r2SCAN meta-GGA gives Ba3Sr4O7 (Immm) a hole mass (along b) of 0.39 m_e and a hole mass (along a) of 8.0 m_e.

r2SCAN+U predicts that MgVO3 (Cmcm) has a hole mass (along c) of 17 m_e.

r2SCAN+rVV10 predicts that FrMg₄Sb₃ (#123) has a theoretical band gap of 1.21 eV.

r2SCAN+rVV10 predicts that Bi₇Sb₃ (#160) (remark: metallic, and in good metals electrons carry most of the heat) has a bulk over shear modulus of 1.96, a longitudinal sound speed of 2.61 km/s, a transverse sound speed of 1.44 km/s, a mean sound speed of 1.61 km/s, a Debye temperature of 147 K and a minimum lattice thermal conductivity of 0.29 W/(m K).

r2SCAN meta-GGA predicts that Sc2RhSn6 (Cmmm) has a bulk modulus of 74 GPa.

r2SCAN+rVV10 predicts that Na3LaU2Se6 (C2/m) has an electron effective mass of 0.32 m_e.

r2SCAN meta-GGA gives Cu₂AsS₃ (#9) a band centre from the Fermi level (filled shells, S 3p) of -3.75 eV.

r2SCAN meta-GGA gives BaNi₂In (#194) a states at the Fermi level per eV per atom of its element (Ba 5d) of 0.38, a states at the Fermi level per eV per atom of its element (Ni 3d) of 0.73, a states at the Fermi level per eV per atom of its element (In 5s) of 0.034 and a states at the Fermi level per eV per atom of its element (In 5p) of 0.58.